When gaseous IrF(CO)3⁺ (doublet, cation of: tricarbonylfluoroiridium) is calculated with ωB97X-D3(BJ), the zero-point energy is 0.749 eV, the lowest harmonic wavenumber is 64 cm-1 and the highest harmonic wavenumber is 2363 cm-1. When gaseous Si(nPr)Cl2⁺ (singlet, cation of: dichloro(propyl)silicon) is calculated with ωB97X-D3(BJ), the zero-point energy is 2.689 eV. We ran ωB97X-D3(BJ) on gaseous Zr(NMe2)2(OH)2 (name: bis(dimethylamido)dihydroxozirconium) and found that its zero-point energy is 5.109 eV. We ran ωB97X-D3(BJ) on gaseous CoI(CO)2 (name: dicarbonyliodocobalt) and found that its zero-point energy is 0.429 eV, its lowest harmonic wavenumber is 34 cm-1 and its highest harmonic wavenumber is 2231 cm-1.